{"compound": "Ga-site W near the a-Al2O3/a-InGaZnO4 interface", "system": "0.6 Å into the amorphous InGaZnO4 from interface 2, at a site bonded to 5 O", "method": "HISS", "remark": "one site in one model; one charge is only metastable; the glass itself may hold the carrier; an unsure charge correction", "ε(+2/+1) − E_VBM, a-InGaZnO4 [eV]": 4.01}
{"compound": "near-interfacial O_i defect in an a-SiO2/a-InGaZnO4 stack", "system": "1.8 Å into the amorphous SiO2 from interface 1, bonded to 2 Si at charge +2, bonded to 2 Si at charge -2", "method": "r2SCAN", "remark": "one site in one model; a metastable level in HSE06; the same calculation in HSE06 missed its lab check", "ε(0/-1) − E_VBM, a-InGaZnO4 [eV]": 1.06, "ε(-1/-2) − E_VBM, a-InGaZnO4 [eV]": 1.38}
{"compound": "near-interfacial O_i defect in an a-HfO2/a-InGaZnO4 stack", "system": "3.8 Å into the amorphous HfO2 from interface 1, bonded to 3 Hf at charge +2, bonded to 1 Ga + 2 Hf + 1 In at charge -2", "method": "HSE06", "remark": "one site in one model; the defect moves or rebonds away from this site; its depth differs with its charge; this method missed its lab check", "ε(0/-2) − E_VBM, a-InGaZnO4 [eV]": 2.01, "trap depth below the conduction band of amorphous InGaZnO4, 0/-2 transition [eV]": 0.61, "ε(0/-2) − E_VBM, a-HfO2 [eV]": 1.70, "trap depth below the conduction band of amorphous HfO2, 0/-2 transition [eV]": 3.85}